DFT results

Sr2PtO3 in Ama2
functional: r2SCAN+rVV10
magnetic moment: 0.0 Bohr magnetons per atom

Ga2Te3 in Cc, (110) surface
functional: r2SCAN+rVV10
remark: may be polar
E_surf: 0.5 J/m²

YCo in P6_3/mmc
functional: r2SCAN
incompressibility: 60 GPa

CrB-type yttrium monosilicide in Cmcm
functional: r2SCAN
cell volume per atom: 22 A^3/atom

WO2 in P63/mmc
functional: r2SCAN+rVV10
magnetic moment: 0.0 Bohr magnetons per atom

Zn3Se2S in Cmc2_1
functional: r2SCAN+rVV10
cell volume per atom: 21 A^3/atom

Mn2FeVN4 in P4/mmm
functional: r2SCAN
cell volume per atom: 9 A^3/atom

KBa7V4O16TeI in P1
functional: r2SCAN
calculated band-gap energy: 2.5 eV

YFe4B in P6/mmm
functional: r2SCAN
shear modulus G: 88 GPa
Young's modulus: 221 GPa

X1-holmium monosilicate
functional: HSE06
remark: 4f levels left out
calculated Eg (direct): 6.70 eV
calculated Eg (with SOC): 6.50 eV

HgCd2Te3 in Cc
functional: r2SCAN+rVV10
mass density: 6.45 g/cm3
energy above the convex hull of competing phases: 4 meV per atom
E_coh: 2.20 eV atom⁻¹

Cs7KZr4Ti6Ge6O35Te in P1
functional: r2SCAN
cell volume per atom: 18 A^3/atom